1. ML PtS2 atop polar ML CuBiP2S6, PtS2(√3×√3)/polar layer(1×1), interlayer twist 30°, polar layer strained to commensurability, its Cu-free face at the interface, its dipole away from the interface: optB86b-vdW (remark: not checked against measurements; this method probably binds layers somewhat too strongly) interlayer binding energy Eb 21.34 meV Å⁻²
2. a 6-layer stack of WS2 in AbA BcB AbA BcB CaC BcB stacking, sites lettered from the bottom, anions in capitals: DFT-LDA (remark: not checked against measurements; the LDA lacks long-range dispersion) interlayer binding energy per van der Waals gap 12.10 meV Å⁻²